Simulation summary

| compound | space group | case | functional | remark | result |
|---|---|---|---|---|---|
| IrCl* on I-precovered Ir(111), 5.8 I nm⁻² | - | cell cross-section 1.03 nm^2 | r²SCAN+rVV10//rev-vdW-DF2 | the same calculation in rev-vdW-DF2 missed its lab check on clean surfaces | reaction energy of formation from solid iridium, gaseous HCl and gaseous H2 0.35 eV; weakening of adsorption relative to the clean surface (positive if weaker) 0.40 eV |
| amorphous Al2O3 with 7.2 OH per 100 Å² of surface | - | reaction O-[C4H12NSi]* + MoO2Br2 → O-MoOBr2(O[C4H12NSi])* at a full inhibitor layer of bis(dimethylamino)dimethylsilane (bound by SiMe2(NMe2)2 + H* → SiC4H12N* + C2H7N; 1.8 per nm²), less one molecule per cell,, simulation cell cross-section 1.11 nm² | rev-vdW-DF2//r²SCAN+rVV10 | not checked against measurements; one patch of a glass that a learned potential made; other bonds change too; the slab has a lower form | reaction energy before product desorption, relative to the separated reactants -0.81 eV |
| amorphous InGaZnO4 with a low mass density of 5.24 g cm⁻³ | - | In atom (bonded to 5 O; 3.61 Å from the defect) at interstitial H (charge -1; as a hydroxyl; nearest metals Zn at 2.5 Å, In at 2.5 Å, In at 2.6 Å, Zn at 2.6 Å and In at 3.6 Å) | LAK on r²SCAN geometries | such values missed their lab check, which had only other elements; a learned potential made the glass; metals trap two of the electrons, and in HSE06 such forms are almost never as stable as charge +1; includes a lasting rearrangement of the glass | indium-115 quadrupolar coupling C_Q -367 MHz |
| removal of one fluorine atom from an isolated MoHF2 molecule to leave MoHF | - | - | ωB97M-V//ωB97X-D3(BJ) | not checked against measurements | BDE(0 K) 5.37 eV |
| cubic Y2O3 | Ia-3 | V_Y center, charge 0, spin 1/2, on the Y site with 6 O at a mean 2.28 Å, about C2 symmetry, nucleus: O with 4 Y at 2.29 to 2.31 Å, 2.87 Å from the atom with the most spin, mean of 2 alike | hybrid DFT (HSE06) | - | N_p↑ − N_p↓ in the atom's PAW sphere 0.015 electrons |
| Cp adsorbed on Ni(111) | - | - | r²SCAN+rVV10//rev-vdW-DF2 | the same calculation in rev-vdW-DF2 missed its lab check | formation energy (reference species: CH4(g), H2(g)) 4.78 eV |
| BF3 at bare θ-TaN(0001) with Ta termination | - | molecular adsorbate, areal density 1.12 nm⁻² | vdW-DF2 | the same calculation in r2SCAN+rVV10 missed its lab check; the surface is metastable, as it has a lower form | adsorption energy, negative when adsorption is favourable -0.86 eV |
| methylated amorphous SiO2 with 2.8 Si-CH3/nm² and 1.4 OH/nm² (model of SiOCH) | - | reaction O-H* + AlCl3 → O-AlCl2* + HCl, 1.45 nm² periodic slab, gas held at 10 Pa | transition-state theory on optB88-vdW//r²SCAN+rVV10 | r2SCAN+rVV10 missed its lab check on sticking probabilities; a lower path may exist; one patch of a glass that a learned potential made; the slab may have a lower form | Arrhenius E_a of the reaction from the adsorbed state at 250 °C 0.58 eV; log10 of the first-order rate constant for reaction of the adsorbed species, in s⁻¹, at 250 °C 7.2; log10 of the reverse rate constant in s⁻¹ at 250 °C 11.8; log10 of the reactive sticking coefficient at 250 °C 0.0 |
| F-terminated Si(111) with one F per top-layer Si atom | - | etch step (*Si)2SiF2 → the surface without it + SiF2(g) (SiF2 leaving; once the site has reacted with 1 F2), 1.15 nm^2 surface supercell | rev-vdW-DF2//r²SCAN+rVV10 | r2SCAN+rVV10 missed its lab check on barriers; a lower path may exist; an adsorbed atom starts beneath the surface | energy barrier 2.05 eV |
| one added water molecule (whole or as two hydroxyls) in amorphous Ga-Zn oxide (Ga:Zn = 1:1) | - | at a site beside a void where it rests at charge 0 as two hydroxyls, with O bonded to Zn at 1.96 Å, Zn at 2.02 Å, Zn at 2.14 Å, and O bonded to Zn at 1.95 Å, Zn at 1.99 Å, Zn at 2.35 Å | DD-PBE0 | a learned potential made the glass; not checked against measurements, and a related check on crystals missed; one site in one model | relative energy of the two-OH form (intact molecule taken as zero) -0.17 eV |
| gas-phase dipolar dissociation e⁻ + Si(SiH3)F2 → SiF2⁻ + SiH3⁺ + e⁻ | - | - | B2GP-PLYP-D3(BJ)//ωB97X-D3(BJ) | not checked against measurements | thermochemical threshold E_th(0 K) 8.98 eV |
| CuAu-ordered GaAlAs2 | - | Cd_Al center, atomically ordered alloy | hybrid DFT (HSE06) | may be too deep; not checked against measurements | transition level ε(1-/0) measured from the VBM 0.19 eV; transition level ε(1-/0) measured down from the CBM 1.65 eV |
| interstitial hydrogen in amorphous indium gallium zinc oxide (In:Ga:Zn = 1:2:1) | - | - | DFT (r2SCAN) | a learned potential made the glass; not checked against measurements; the RPA puts such levels lower in energy | between-sample standard deviation of the +1/-1 thermodynamic transition level, with each charge state at its energetically most favorable site and the -1 state restricted to the hydride 0.20 eV; sample-to-sample standard deviation of the ε(+1/-1) charge transition level, each charge state at its most stable site 0.23 eV |
| pseudomorphic niobium on ruthenium (0001) | - | - | RPBE | the same calculation in r2SCAN+rVV10 missed its lab check on wetting | formation energy per atom of monolayer 1 relative to the unstrained bulk metal (negative = wetting) 0.17 eV; differential formation energy per atom of monolayer 2 (reference: unstrained bulk metal) 0.28 eV; differential formation energy per atom of monolayer 3 (reference: unstrained bulk metal) 0.38 eV; first-monolayer wetting energy per unit area relative to the bulk metal (negative = wetting) 0.42 J m⁻²; E_b(1 ML) = (E_slab + N E_atom − E_ML/slab)/N 6.22 eV; first-monolayer subsurface energy relative to the surface overlayer, per atom (negative if burial is favoured) -0.08 eV |
| an isolated pair of neutral Ni and Pb atoms | - | lowest electronic state found, relative to the separate atoms | scalar-relativistic ωB97M-V | not checked against measurements; lacks spin-orbit coupling, which matters here | interatomic potential at 1.6 Å 11.91 eV; interatomic potential at 1.8 Å 3.473 eV; interatomic potential at 2 Å 0.142 eV; interatomic potential at 2.2 Å -1.256 eV |
| pristine Co(0001) | - | ordered monolayer of the carboxylic acid C3H6O2 (R-COOH → RCOO* + ½ H2, R = ethyl), Γ = 3.81 molecules nm⁻², 1/cell | rev-vdW-DF2 | this kind of calculation missed its lab check; such changes were mostly too negative | work-function modification Δϕ due to the coating -1.44 eV |